Formula	Space group	Theory	Drude plasma energy ħω_p [eV]
Pd2GaTe	No. 14	r2SCAN, from the optical spectrum	3.51
Heusler Co2VAl	-	r2SCAN, from the optical spectrum	2.75
SrNiO3 (strontium nickelate)	No. 221	r2SCAN, from the optical spectrum	4.02
NiAs-type nickel bismuthide	-	r2SCAN, from the optical spectrum	6.42